With GGA-PBEsol, we obtain for V2AlC MAX phase (space group P63/mmc) (-1.5% biaxial strain in the (11-20) plane) a theoretical band gap of 0.00 eV. As measured, unstrained V2AlC (MAX phase, P63/mmc) has a band gap of 0 eV (a metal, no gap).
Calculations on KBC (space group P6₃/mmc) with GGA-PBEsol yield an elastic stiffness c44 of 49.86 GPa, a median photon energy of the optical transitions of 2.036 eV, a Poisson's ratio (Voigt–Reuss–Hill average) of 0.182, a longitudinal wave speed c_L in a polycrystal of 9.284 km/s, a transverse acoustic velocity v_T in polycrystalline form of 5.787 km/s and a θ_D from the mean sound velocity of 844.3 K.
Calculations on Ag₂PdY₃ (space group P4/mmm) (external pressure of 1 GPa) with PET-MAD-S 1.6 (machine-learned potential) yield a minimum optical phonon frequency ω_min at the Γ point (imaginary modes negative) of 56.88 cm-1.
Calculations on In2Ga2AlSb5 (space group R3m) with BEEF-vdW yield a formation enthalpy of -0.12 eV/atom.
With HISS, we obtain for AuAgSe₂ (space group C2/m) (remark: doubtful: it relaxed to a cell whose proportions differ from the given one's by over 8%) an average volume per atom of 24.5 Å3/atom.
Calculations on AuAsO₄ (space group C2/c) with PET-OMAD-S (machine-learned potential) (remark: doubtful: it relaxed to a cell whose proportions differ from the given one's by over 8%) yield an average lattice thermal conductivity at 300 K of 6.503 W/m-K and an orientation-averaged phonon thermal conductivity at 300 K for isotopically pure material of 6.505 W/m-K.
With SCAN+rVV10, we obtain for BiAgBaSe₃ (space group P2₁/m) (remark: doubtful: it includes the strain energy of another functional's geometry) a formation enthalpy of -0.95 eV/atom.
Calculations on ThNa₂As₂ (space group P3̄m1) ((112̄0)-plane biaxial strain: +2.4%, cell clamped out of plane) with PET-OMat-S (machine-learned potential) (remark: without LO-TO splitting) yield an ω_max(Γ) of 179 cm-1.
Calculations on GeSe₂O₆ (space group P2₁/c) with GGA-PBEsol yield a formation enthalpy of -1.13 eV/atom.
Calculations on rock-salt indium arsenide (+2% equibiaxial strain in (001)) with HSE yield a theoretical band gap of 0.00 eV. Experimentally, unstrained InAs (phase not stated) has a band gap of 0.36 eV (typical value).
Calculations on fergusonite YNbO4 (space group C2/c) with HSE yield a theoretical E_g (direct) of 5.382 eV. As measured, it has an optical gap of 4.3 eV (luminescence excitation spectrum).
With GGA-PBEsol, we obtain for Sn₃GeO₈ (space group P4̄m2) (+1% equibiaxial strain in (110)) a minimum optical phonon frequency ω_min at the Γ point (imaginary modes negative) of 53.73 cm-1, an orientationally averaged electronic relative permittivity ε_r,∞ of 4.325 and a long-wavelength refractive index n_∞ averaged over polarisation directions of 2.080.